hexagonal RbGe₃NbO₉ (P6̄c2) by r2SCAN shifted to the HSE06 gap → long-wavelength refractive index 1.74, electronic part of the relative permittivity (εel) 3.04, n(589 nm) 1.78, birefringence Δn at long wavelengths 0.038, double refraction for 589 nm light 0.045, Abbe number (νd) 35
Y4Pt5Zn (C2/m) by r2SCAN → N(EF) including spin-orbit coupling 0.44 per eV per atom, binding energy per atom relative to free atoms (SOC included) 5.55 eV atom⁻¹
NiPt3Al4 (R3) by r2SCAN (remark: metallic, and in good metals electrons carry most of the heat) → Pugh's ductility index (B/G) 2.32, longitudinal wave velocity 5.24 km s⁻¹, transverse elastic wave velocity vt 2.74 km s⁻¹, mean acoustic wave velocity 3.07 km s⁻¹, Debye characteristic temperature 379 K, minimum lattice thermal conductivity κ_min 1.0 W/(m·K)
orthorhombic ZrNbFe (Amm2) by r2SCAN → elastic modulus c44 55.8 GPa, elastic modulus c55 32.6 GPa, elastic modulus c66 43.8 GPa
orthorhombic Li₃Sr₃Ni₄N₄ (Immm) by r2SCAN → EFG tensor eigenvalue Vzz for Ni -3.77 ×10²¹ V/m², asymmetry parameter η of the Ni EFG tensor 0.15, abs(CQ) for Ni 14.8 MHz, frequency of the uppermost Ni NQR line 7.40 MHz
rock-salt lutetium monoselenide (Fm3̄m) by r2SCAN → real dielectric function ε1(633 nm) -6.3, imaginary part of the dielectric function at 633 nm 3.1
Sr3AlV2O9 (P-3m1) by r2SCAN+U → density of states at the Fermi level 0.20 per eV per atom
monoclinic Rb₂HfO₂(OH)₂ (C2/m) by r2SCAN → shortest O–H distance 0.97 Å, shortest Hf–O distance 2.09 Å, shortest Rb–O distance 2.93 Å
tetragonal Ba₄Sn₃MoO₁₂ (I4/mmm) by r2SCAN+U → EFG tensor eigenvalue Vzz for Ba 1.44 ×10²¹ V/m², asymmetry parameter η of the Ba EFG tensor 0.82, abs(CQ) for Ba 8.23 MHz, frequency of the uppermost Ba NQR line 4.55 MHz, EFG tensor eigenvalue Vzz for Mo -11.4 ×10²¹ V/m², asymmetry parameter η of the Mo EFG tensor 0.00
RbKCrS3 (C2/c) by r2SCAN+rVV10 → hole effective mass at 17° from the c axis 1.4 m0, effective mass of holes at 17° to the bc-plane normal 4.3 m0, b-axis hole effective mass 28 m0
AgBi2IrO6 (R3) by r2SCAN → K0 88 GPa
tetragonal YIn₂Ga (P4/mmm) by r2SCAN → EFG tensor eigenvalue Vzz for Ga 7.92 ×10²¹ V/m², asymmetry parameter η of the Ga EFG tensor 0.00, abs(CQ) for Ga 32.8 MHz, frequency of the uppermost Ga NQR line 16.4 MHz